Calculated properties

We ran HSE06 hybrid DFT on Al(NH3)(NH2)F2 [Pc] and found that its calculated band gap is 6.91 eV.
When Si9O17 [P31] is calculated with r2SCAN meta-GGA, the shear modulus is 47 GPa and the Young's modulus is 108 GPa.
We ran r2SCAN+rVV10 on Pr3Tb3Al2Br6 [Fmmm] and found that its energy of formation is -1.39 eV/atom.
We ran HSE06 hybrid DFT on monoclinic YAgZrF₈ [C2/c] and found that its calculated band gap is 6.04 eV.
We ran r2SCAN meta-GGA on tetragonal Fe₅Sn₂B [I4/mcm] and found that its net moment is 1.56 μB/atom.
We ran r2SCAN meta-GGA on orthorhombic Li₃AlP₂ [Cmce] and found that its binding energy of a hydrogen-like donor is 58.1 meV, its orbital radius of a hydrogen-like donor is 11.7 Å and its static permittivity that screens a point charge is 10.4.
We ran r2SCAN meta-GGA on Na3Mg2TaO6 [C2/m] and found that its net moment is 0.00 μB/atom.
We ran r2SCAN meta-GGA on monoclinic Ho₂Te₄O₁₁ [C2/c] and found that its density is 6.91 g/cm³ and its energy above competing phases is -13 meV/atom.
When orthorhombic strontium orthosilicate [Pnma] is calculated with r2SCAN meta-GGA, the energy of formation is -3.25 eV/atom. As measured, it has a formation enthalpy of -2305 kJ/mol (orthorhombic, 298 K).
When BaCuSi [P213] is calculated with DFT (PBEsol), the energy of formation is -0.33 eV/atom.
We ran r2SCAN meta-GGA on the (001) face of tetragonal Ag₂MgGeS₄ [I4̄] and found that its surface energy is 0.56 J/m2.
When trigonal NaY₂Al₇C₇ [P3̄m1] is calculated with r2SCAN meta-GGA, the volume is 12.8 Å³/atom.
We ran DD-r2SCANH on T2-MgAl2C2 [P-3m1] and found that its calculated band gap is 2.84 eV.
When trigonal Ti₉VB₂Sb₆ [P312] is calculated with DFT (PBEsol), the shear modulus is 91 GPa and the Young's modulus is 223 GPa.
When tetragonal ScW₂Mo [P4/nmm] is calculated with DFT (PBEsol), the net moment is 0.00 μB/atom.
We ran r2SCAN meta-GGA on the (100) face of cubic MgTi₃N [Pm3̄m] and found that its adsorption energy of whole H2O in r2SCAN is -0.80 eV.